First-principles data

O vacancy decorated with 2 F atoms in the interfacial region of SiO$_2$ on the polar faces of Al$_{0.25}$Ga$_{0.75}$N, 1.0 Å into a-SiO$_2$ from interface 1, where SiO$_2$ meets the metal-polar (0001) face of Al$_{0.25}$Ga$_{0.75}$N / r2SCAN (remark: one site in one model; includes a wider rearrangement of the stack; not checked against measurements) / binding energy (positive if bound) relative to 2 separate atoms of interstitial F 4.1 Å into the amorphous SiO2 (Fermi level at the VBM of Al0.25Ga0.75N) 3.93 eV / binding energy (positive if bound) relative to 2 separate atoms of interstitial F 4.1 Å into the amorphous SiO2 (Fermi level at mid-gap of Al0.25Ga0.75N) 4.92 eV